Simulation summary

We ran RPBE//rev-vdW-DF2 on the reaction CH2CHCH2* → CH2CHCH* + H* on Rh(211) (remark: not checked against measurements) and found that its reaction energy (each species adsorbed separately) is 0.57 eV.

When a C atom occupying a Hf lattice site in triclinic ordered Hf0.5Zr0.5O2 in P-1 (alloy with ordered site occupancies) is calculated with r²SCAN with HSE06 band edges (remark: a charge may not be stable; such peaks were too low in GaN), the emission peak if radiative (hole capture at charge -1) is 2.32 eV.

When the reaction MoOCl4 → MoOCl3* + Cl* at a full inhibitor layer of ethanol (bound by EtOH → C2H5O* + ½ H2; 5.9 per nm²) on bare Mo(110) slab (in-plane cell area 1.54 nm², pressure of the gas 10 Pa) is calculated with transition-state theory on rev-vdW-DF2//r²SCAN+rVV10 (remark: not checked against measurements; a product has no bond to the surface, and might desorb; an upper limit; the adsorbed precursor is ionized, so this holds only at about one per cell; the inhibitors move aside, over an unknown barrier; with estimated vibrations), the log10 of the net rate per site in s⁻¹, ignoring competing reactions (250 °C) is 4.2, the log10 of the net rate per site in s⁻¹, ignoring competing reactions (400 °C) is 4.1 and the log10 of the net rate per site in s⁻¹, ignoring competing reactions (550 °C) is 2.3.

When an In atom (neighbours O at 2.10, 2.18, 2.18, 2.22, 2.25 and 2.34 Å; nearest metal Zn at 2.98 Å; 3.66 Å from the defect) at interstitial H (charge 0; as H on metal; nearest metals Zn at 1.7 Å, In at 1.9 Å, In at 3.4 Å, In at 3.5 Å and Zn at 3.6 Å) in amorphous multicomponent oxide with In, Ga and Zn cations in a mole ratio of 3:1:1 is calculated with r²SCAN (remark: a learned potential made the glass; the structure isn't a minimum in HSE06; this method's Ga and In couplings were 30 to 70% too small in two measured radicals; the isotropic part lacks core polarization; this form is never the stable one in HSE06), the isotropic ¹¹⁵In hyperfine coupling is -61.3 MHz, the principal ¹¹⁵In hyperfine value (smallest in size) is -59.5 MHz, the principal ¹¹⁵In hyperfine value (middle in size) is -61.5 MHz and the principal ¹¹⁵In hyperfine value (largest in size) is -62.8 MHz.

When 3.12 cat.% Al + 3.12 cat.% Sc co-doped tetragonal ZrO2 (P42/nmc) with compensating O vacancies on 1.56% of O sites (relaxed lattice parameters and positions (zero stress), one Zr30AlScO63 SQS, no configurational averaging) is calculated with HSE06 on r²SCAN+rVV10 geometries (remark: not checked against measurements), the highest filled level relative to the polar Pca21 phase's (aligned at the anions) is -0.10 eV and the lowest empty level relative to the polar Pca21 phase's (aligned at the anions) is 0.42 eV.

We ran rev-vdW-DF2//r²SCAN+rVV10 on the reaction HF(g) → F(surface) + 1/2 H2(g) on initially bare Si0.5Ge0.5(100), with buckled dimers (p(2×2)), after adsorbing 1.6 F per nm² (A = 1.23 nm² per surface cell) (remark: r2SCAN+rVV10 missed its lab check on metals; one random arrangement of the alloy) and found that its mean reaction energy (from zero up to this coverage) is -1.62 eV.

When zinc blende GaN doped with 50% Y on the cation sites (relaxed lattice parameters and positions (zero stress), one Ga24Y24N48 SQS, no configurational averaging) is calculated with r²SCAN+rVV10 (remark: not checked against measurements), the energy relative to the wurtzite phase is 136.4 meV per formula unit.

When an O atom (bonded to 1 Ga and 2 Zn; to 1 Ga and 3 Zn without the defect; 2.93 Å from the defect) at an O vacancy (charge +2; the missing O was bonded to 1 In and 2 Zn; nearest metals Zn at 2.6 Å, Zn at 2.7 Å, In at 3.1 Å, Zn at 3.5 Å and Ga at 3.6 Å) in a-InGaZnO4 model prepared by cooling at 270 K/ps is calculated with r²SCAN (remark: such values missed their lab check; a learned potential made the glass; includes a lasting rearrangement of the glass), the quadrupole coupling C_Q of ¹⁷O is 4.80 MHz and the field-gradient asymmetry η is 0.81.

We ran transition-state theory on r²SCAN+rVV10 on (1-ethyl-1,4-cyclohexadiene)(ethylbenzene)ruthenium adsorbed on a full inhibitor layer of butanal (bound by butanal → C4H8O*; 0.9 per nm²) on amorphous Si3N4 with 4.3 NH2 and 4.3 NH per nm² (1.16 nm² cell) (remark: not checked against measurements; one patch of a glass that a learned potential made; the slab has a lower form; with estimated vibrations) and found that its Arrhenius activation energy of molecular desorption (250 °C) is 0.93 eV, its log10 of the prefactor of molecular desorption in s⁻¹ (250 °C) is 19.1, its log10 of the rate constant of molecular desorption in s⁻¹ (150 °C) is 7.9, its log10 of the rate constant of molecular desorption in s⁻¹ (250 °C) is 10.1 and its log10 of the rate constant of molecular desorption in s⁻¹ (350 °C) is 11.5.

When an N atom (in a molecule with no bond to the surface; bonded to 2 C and Si; accepting an H bond from O) of intact adsorbed trimethyl(pyrrolidino)silane on (101) surface of α-cristobalite SiO2 with a single-silanol density of 4.9 nm⁻² (adsorption density 0.61 nm⁻²) is calculated with PBEsol ΔSCF on r²SCAN+rVV10 geometries (remark: not checked against measurements), the core-level N 1s binding-energy shift (relative to N bonded to 2 C and Si in gaseous SiMe3(NC4H8)) is 0.75 eV.

When Pt on Si's site in diamond cubic Si in Fd-3m (in its lowest form at each charge) is calculated with HSE, the relaxation volume (charge +1, Fermi level at the valence band top) is -1.3 Å³, the relaxation volume (charge +1, Fermi level at the conduction band bottom) is -4.2 Å³, the slope of the formation energy with tensile biaxial strain in the (001) plane (charge +1, Fermi level at the valence band top, minimum over orientations) is -32 meV/%, the slope of the formation energy with tensile biaxial strain in the (001) plane (charge +1, Fermi level at the valence band top, maximum over orientations) is 31 meV/%, the slope of the formation energy with tensile strain under uniaxial stress along [110] (charge +1, Fermi level at the valence band top, minimum over orientations) is -61 meV/% and the slope of the formation energy with tensile strain under uniaxial stress along [110] (charge +1, Fermi level at the valence band top, maximum over orientations) is 31 meV/%.

When an O vacancy near the interface of amorphous Al2O3 on bixbyite In2O3(001) (2.4 Å into the bixbyite In2O3 from interface 1, total charge 0, reaction: the O vacancy + H2 → 2 H on its cations) is calculated with r²SCAN+rVV10 (remark: one path at one site in one model; the products have a lower arrangement; not checked against measurements), the reverse barrier is 1.30 eV and the reaction energy (final less initial state) is -0.89 eV.

We ran r²SCAN+rVV10 on Al-doped polar orthorhombic HfO2 (Pca2₁) with Al on 6.25% of cation sites and charge-compensating vacancies on 1.56% of O sites (film orientation (001), biaxial strain -2%, alloy model: one Hf30Al2O63 SQS, domain state: single, tensor axes: 1 = long axis, 3 = P direction from the fluorite reference) and found that its clamped-ion piezoelectric constant e33 is 0.60 C/m², its internal-strain part of the piezoelectric constant e33 is -1.10 C/m² and its clamped-ion elastic constant C33 is 483 GPa.

We ran HSE06//r²SCAN+rVV10 on the restructured bare (010) surface of β-Ga2O3 following adsorption of 15.3 molecules of HCl per square nanometer (A = 1.37 nm² per surface cell) (remark: a rebuilt layer, which a real surface needn't reach) and found that its shift of the vacuum level from the unmodified surface (against the potential deep in the slab) is -0.41 eV.

When the loss of one H atom from adsorbed CH3CH2C to the Pt(111) surface, leaving CH3CHC* and H* is calculated with rev-vdW-DF2, the C-H distance in the transition state (breaking bond) is 1.64 Å, the magnitude of the transition state's imaginary frequency (rigid slab) is 702 cm-1, the net Bader charge on the adsorbate in the transition state is 0.03 e and the zero-point correction to the forward barrier is -0.15 eV.

We ran r²SCAN ΔSCF on r²SCAN+rVV10 geometries on a Cl atom (in AlCl2; bonded to Al; accepting 3 H bonds from N; one of 2 alike) of the adsorbed product of the step N-H* + AlCl3 → N-AlCl2* + HCl on NH2/H-terminated AlN(10-10) (one NH2 on each top-layer Al, one H on each top-layer N) (adsorption density 1.08 nm⁻²) (remark: not checked against measurements; the product may have lower forms) and found that its core-level Cl 2p3/2 binding-energy shift (relative to Cl bonded to Al in gaseous AlCl3) is -2.90 eV, its initial-state part of the Cl 2p3/2 shift (relative to Cl bonded to Al in gaseous AlCl3) is -1.56 eV and its final-state (screening) part of the Cl 2p3/2 shift (relative to Cl bonded to Al in gaseous AlCl3) is -1.34 eV.

When a native Ga interstitial in gallium nitride GaN (charge +2, spin 1/2, about C3v symmetry, nucleus: N with 4 Ga at 1.93 to 1.95 Å, 5.85 Å from the atom with the most spin, mean of 3 alike) is calculated with DD-PBE0 on HSE06 geometries (remark: the sign means little, as η is near 1), the quadrupole coupling eQVzz/h of ¹⁴N is 0.12 MHz.

When Rh_W at the 1/2⟨111⟩ screw dislocation in cubic W in Im-3m (1/2⟨111⟩ dislocation, line along ⟨111⟩, one defect every 8.2 Å along the dislocation) is calculated with GGA-PBEsol (remark: the same calculation in r2SCAN missed its lab check), the binding energy to the dislocation (positive if they attract) is 1.13 eV.

When Hf_W with an adjacent Se vacancy in freestanding single-layer 2H-WSe2 is calculated with rev-vdW-DF2 (remark: not checked against measurements), the binding energy (positive if they attract) (between neutral defects) is 0.16 eV.

When a Ga atom (bonded to 4 O; 2.71 Å from the defect) at interstitial H (charge -1; as a hydroxyl; nearest metals Zn at 2.4 Å, In at 2.7 Å, Ga at 2.7 Å, Zn at 2.7 Å and In at 2.8 Å) in amorphous In-Ga-Zn oxide (In:Ga:Zn = 1:3:2) is calculated with LAK on r²SCAN geometries (remark: such values missed their lab check; a learned potential made the glass; metals trap two of the electrons, and in HSE06 such forms are almost never as stable as charge +1; includes a lasting rearrangement of the glass), the quadrupole coupling C_Q of ⁷¹Ga is 10.9 MHz.

We ran r²SCAN+rVV10 on HfO2, o-phase, Pbca, antipolar (pinned to the (101) surface mesh of the polar phase at +2% biaxial strain, own lowest-energy film orientation) and found that its mean Bader charge of Hf is 2.74 e and its mean Bader charge of O is -1.37 e.

When the elementary step Si(CH3)(CHCH2)* → SiCHCH2* + CH3* on θ-CuAl2(001) with Al termination is calculated with r²SCAN+rVV10//rev-vdW-DF2 (remark: the same calculation in rev-vdW-DF2 missed its lab check), the activation barrier from the adsorbed reactant is 1.20 eV.

We ran r²SCAN+rVV10 on lone indium atom on a free-standing one-layer 1T-HfSe2 membrane with one missing Se atom in the top face (remark: not checked against measurements; assumes that the spin changes freely) and found that its barrier to pass through the sheet from where it lands (from above) is 3.01 eV and its barrier to pass through the sheet from where it lands (from below) is 2.68 eV.

We ran r²SCAN + a Boltzmann size-effect model on orthorhombic Ca2MgPt2 intermetallic in Immm ((100)-oriented single crystal, current in the (100) plane at 90° to [010], completely diffuse boundary scattering at the surfaces) (remark: not checked against measurements; its bulk resistivity comes from a calculation that missed its lab check) and found that its square-wire resistivity at 295 K (5 nm wide) is 40.7 μΩ cm, its square-wire resistivity at 295 K (10 nm wide) is 26.6 μΩ cm and its square-wire resistivity at 295 K (20 nm wide) is 19.3 μΩ cm.

When gaseous Nb(OH)3 (name: trihydroxoniobium) is calculated with B2GP-PLYP-D3(BJ)//ωB97X-D3(BJ) (remark: a ground state's spin is unsure), the electronic energy of the triplet relative to the singlet is 0.09 eV.

We ran PBE0-D3(BJ) on the gas-phase reaction Ti(MeCp)(NEt2)3 → Ti(MeCp)(NEt2)2 + NEt2 and found that its Ti-N distance to the leaving ligand in the reactant is 1.939 Å, its total Wiberg-Mayer bond order to the leaving ligand is 0.93, its relaxed force constant of the bond that breaks is 262 N/m, its Bader charge on the leaving ligand in the reactant is -0.54 e and its electronic dissociation energy to unrelaxed fragments is 336 kJ/mol.

When the hcp Ru (21-31) twin grain boundary with B solute atoms (with 1.07 solute atoms per square nanometre) is calculated with r²SCAN (remark: this method missed its lab check), the segregation energy from its most stable site in bulk Ru (negative if bound) (most stable site) is -2.27 eV.

When a free pair of neutral sodium and gold atoms (state: lowest found, energy reference: free atoms) is calculated with scalar-relativistic Hartree-Fock (remark: not checked against measurements), the interaction energy (0.6 Å apart) is 725.1 eV, the interaction energy (0.7 Å apart) is 428.5 eV, the interaction energy (0.8 Å apart) is 263.3 eV, the interaction energy (0.9 Å apart) is 166.7 eV, the interaction energy (1 Å apart) is 107.6 eV and the interaction energy (1.1 Å apart) is 70.05 eV.

When the gas-phase reaction [InMe3]2 → 2 InMe3 is calculated with CCSD(T)//PBE0-D3(BJ), the dissociation enthalpy at 298 K is 36.1 kJ/mol.

When the gas-phase dissociative electron attachment e⁻ + AlH(tBu) → AlH⁻ + tBu is calculated with CCSD(T)//ωB97X-D3(BJ) (remark: not checked against measurements), the thermochemical threshold energy at 0 K is 1.21 eV.

When the third intermediate in the aqueous cleavage of the Si-O bond of Si(OSiH3)2Cl-OSiH3 (a cluster model of SiO2) by water (3 further explicit waters, in pure water, associative path; at this point: adduct) is calculated with B3LYP-D4/C-PCM, the Si-O distance (bond to the leaving group) is 1.866 Å.

We ran RPBE//rev-vdW-DF2 on the reaction Al(EtCp)Cl* → AlCl* + (EtCp)* on Al/Ir-terminated IrAl(110) and found that its activation barrier from the adsorbed reactant is 0.22 eV.